{"formula": "Co2PBr (11-20)", "sg": "P-6m2, no. 187", "case": "8.0 Å film", "xc": "PBEsol", "average DOS within approximately ±0.2 eV of the Fermi level [states/eV per atom]": 0.728}
{"formula": "1T-HfSe2", "sg": "P-3m1", "case": "sheet, 2 layers", "xc": "PBE+D3(BJ)", "E_vac − E_CBM [eV]": 5.02}
{"formula": "Hf2Nb4B3C2", "sg": "C2, no. 5", "xc": "PBE", "avg. distance from C to its 6 NNs [angstrom]": 2.268, "avg. distance from B to its 6 NNs [angstrom]": 2.305}
{"formula": "ordered Ge0.5Sn0.5O2", "sg": "Cmmm, no. 65", "case": "vanadium replacing Ge, 1 in 4", "xc": "LDA", "cell spin magnetic moment [Bohr magnetons]": 1, "highest spin magnetic moment among all atomic sites [Bohr magnetons]": 1.111}